non-crystalline In–Ga–Zn oxide with [In]:[Ga]:[Zn] = 2:3:1, O atom (neighbours Ga at 1.79 Å (which has 4 O), In at 2.09 Å (6 O); 3.47 Å from the defect) at an O vacancy (charge +2; the missing O was bonded to 1 In, 1 Ga and 1 Zn; nearest metals In at 2.8 Å, Zn at 2.9 Å, Ga at 3.1 Å, In at 3.3 Å and Ga at 3.5 Å)
functional: r²SCAN with a full core hole
remark: such values missed their lab check; a learned potential made the glass; includes a lasting rearrangement of the glass
shift of the onset of the O K-edge absorption (relative to the same atom without the defect): 0.04 eV
shift of the centroid of the O K-edge absorption (relative to the same atom without the defect): 0.22 eV

rhombohedral ordered PbZr0.5Ti0.5O3 [R3m], Fe on the Zr site (Fe(Zr))
functional: r²SCAN with HSE06 band edges
remark: a further charge may be stable; this method missed its lab check
highest stable charge: 1 e
lowest stable charge: -2 e

lone H atom on a substrate-free monolayer of hexagonal BN with one vacant N site, relaxed defect has inequivalent sides, one taken as the top
functional: rev-vdW-DF2 on r²SCAN+rVV10 geometries
remark: r2SCAN+rVV10 missed the one such barrier measured; partly strain, at r2SCAN+rVV10's lattice constant
energy relative to the free atom (at the transition state for passing through): -2.20 eV
energy relative to ½ H2 (at the transition state for passing through): 0.22 eV
energy relative to an adatom on the pristine sheet (at the transition state for passing through): -2.13 eV

InP [F-43m], recoiling P atom, bonded to 4 In, 144-atom cell at 0 K, kicked along [-0.08 -1 -0.75], 33° from pointing at a bonded neighbour, on a line that passes 0.7 Å from the P atom 4.1 Å ahead, one trajectory after a recoil of 15.7 eV
functional: r²SCAN molecular dynamics
kinetic energy of the struck atom (at 436.54 fs): 0.44 eV
kinetic energy of the struck atom (at 650.5 fs): 0.67 eV
kinetic energy of the struck atom (at 976.59 fs): 0.11 eV

rutile GeO2 (P42/mnm) with Cl on 1.04% of the O sites (7.5×10²⁰ cm⁻³), periodic array of neutral dopants, at the undoped r2SCAN lattice, no spin-orbit coupling
functional: DFT-r2SCAN
remark: not checked against measurements
number of free electrons per dopant: 1

first transition state in water of acid Si-N bond hydrolysis in SiF3-N(CH3)2, cluster model of SiCN, with H3O⁺, 3 further explicit waters, etchant at 1 mol/L, associative path; at this point: Si-O forms and H transfer
functional: B3LYP-D4/C-PCM
Si-N distance (bond to the leaving group): 1.777 Å
magnitude of the imaginary frequency: 65 cm-1
Si-O distance (forming bond): 3.208 Å
angle between the forming bond and the bond to the leaving group: 84 degrees

non-crystalline SiO2 carrying 4.1 OH per nm² of surface, Si atom (in C2H5OSi; bonded to O, and to 3 O of the surface) of the adsorbed product of the step O-H* + (O)2Si(OEt)2* → (O)3Si(OEt)* + EtOH (earlier: Si(OEt)4 binds at O-H and loses OEt as EtOH, then the grafted group loses OEt as EtOH to another O-H), adsorption density 0.69 nm⁻²
functional: r²SCAN ΔSCF on r²SCAN+rVV10 geometries
remark: not checked against measurements; one small patch, and a learned potential made the glass; the surface is metastable, as it has a lower form; the product may have lower forms
core-level Si 2p3/2 binding-energy shift (relative to Si bonded to 4 O in gaseous Si(OEt)4): 1.28 eV
initial-state part of the Si 2p3/2 shift (relative to Si bonded to 4 O in gaseous Si(OEt)4): 1.83 eV
final-state (screening) part of the Si 2p3/2 shift (relative to Si bonded to 4 O in gaseous Si(OEt)4): -0.55 eV

GaAs (F-43m) with Ca on 6.25% of the Ga sites (1.4×10²¹ cm⁻³), periodic array of neutral dopants, at the undoped r2SCAN lattice, no spin-orbit coupling
functional: LAK on r²SCAN geometries
remark: not checked against measurements
Fermi level below the valence band edge (undoped host with as many holes in rigid bands): 0.342 eV
density of states at the Fermi level (undoped host with as many holes in rigid bands): 6.5e+21 per eV per cm³

cleavage of CHCCHCHC* into CCHCHCC* and H* on Al/Cu-terminated η2-CuAl(001) (setting with b shortest and a longest)
functional: harmonic transition-state theory on RPBE//rev-vdW-DF2
log10 of the forward rate constant in s⁻¹ (200 °C): 1.6
log10 of the forward rate constant in s⁻¹ (300 °C): 3.7
log10 of the forward rate constant in s⁻¹ (400 °C): 5.2
log10 of the backward rate constant in s⁻¹ (300 °C, per site at unit coverages): 5.3

Hf(NMe2)4 adsorbed on bare tetragonal SrTiO3(001), TiO2-ended, not dissociated, surface concentration 0.83E14 cm-2
functional: HSE06-D3//r²SCAN+rVV10
remark: not checked against measurements; partly dissociated, with a bond stretched by over 18%; the real surface's reconstruction is left out; at best metastable, as a reacted form is lower in r2SCAN+rVV10; a bond of the surface opens
adsorption energy (negative if bound): -4.85 eV

Mn substituting for Sc at the coincidence interface of Al3Sc(111) with Ti(0001), one solute atom per 0.87 nm², matched at 1:4 surface cells, rotated by 0°, Ti strained by -1.6% and -1.6%
functional: RPBE
remark: not checked against measurements; an idealized interface, with no sites tried inside the Ti
segregation energy from a substitutional site in bulk Al3Sc (negative if bound) (most stable site): -0.80 eV

aminated monoclinic HfO2(001), with 3.8 bridging NH2 and 3.8 bridging OH per nm², band of the O-H stretch of hydrogen-bonded OH bonded to two Hf (the higher in wavenumber of 2 such; one mode per cell) at the reacting site after the step N-H* + HfCl4 → N-HfCl3* + HCl, 1.1 nm² cell
functional: r²SCAN+rVV10
remark: not checked against measurements; the product may have lower forms
infrared intensity (per cell, field normal to the surface): 1.0 km/mol

amorphous In-Zn oxide (In:Zn = 1:2), In atom (bonded to 5 O; 2.91 Å from the defect) at interstitial H (charge -1; as H on metal; nearest metals Zn at 1.7 Å, Zn at 1.8 Å, In at 2.9 Å, Zn at 3.0 Å and Zn at 3.2 Å)
functional: HSE06 on r²SCAN geometries
remark: such values missed their lab check, which had only other elements; a learned potential made the glass; usually not the lowest form at this charge
quadrupole coupling C_Q of ¹¹⁵In: -191 MHz

ordered Hf0.5Zr0.5O2 [P-1], Cu on the Hf site (Cu(Hf)), ordered phase of the alloy
functional: DD-RSH-CAM
remark: a further charge may be stable; this method missed its lab check
highest stable charge: 1 e

planar-constrained hexagonal h-ZnO doped with Y on 8.33% of cation sites and charge-balanced by 4.17% cation vacancies, fully relaxed, single Zn42Y4O48 SQS
functional: HSE06 on r²SCAN+rVV10 geometries
remark: not checked against measurements
energy relative to the wurtzite phase: 122.3 meV per formula unit

tetragonal iridium(IV) oxide [P42/mnm], one Cl atom captured by the O monovacancy, Cl with 3 Ir and 5 O neighbors
functional: RPBE on rescaled r²SCAN geometries
remark: not checked against measurements
binding energy of interstitial Cl to the vacancy (positive if they attract, without zero-point energy): 6.10 eV
binding energy of interstitial Cl to the vacancy (positive if they attract, with zero-point energy from r2SCAN): 6.09 eV